Within PET-OMAD-S (machine-learned potential), the cesium scandium sulfide CsScS₂ [P6₃/mmc] (remark: without LO-TO splitting) is found to have a highest zone-center phonon frequency of 358 cm-1.

VPdS2 [P-6m2] was studied in DFT (PBEsol) (remark: without LO-TO splitting), where its highest zone-center phonon frequency equals 541 cm-1.

Within MACE-MPA-0 (machine-learned potential), HfCoSi [I4/mmm] (remark: without LO-TO splitting) is found to have a highest zone-center phonon frequency of 343 cm-1.

Ta₈Nb₅ intermetallic [P1̄] was studied in DFT (PBEsol) (remark: without LO-TO splitting), where its highest zone-center phonon frequency equals 192 cm-1.

Within DFT (PBEsol), ThNiPb [F-43m] (remark: without LO-TO splitting) is found to have a highest zone-center phonon frequency of 146 cm-1.

Within PET-OMAD-S (machine-learned potential), La2RhGa [P21/m] (remark: without LO-TO splitting) is found to have a highest zone-center phonon frequency of 169 cm-1.

Ga3 In5 Se4 Te4 [Cm] was studied in PET-MAD-S 1.6+D3(BJ) (machine-learned potential) (remark: without LO-TO splitting), where its highest zone-center phonon frequency equals 257 cm-1.

Within PET-MAD-S 1.6 (machine-learned potential), SrPdAuSn2 [P4/nmm] (remark: without LO-TO splitting) is found to have a highest zone-center phonon frequency of 183 cm-1.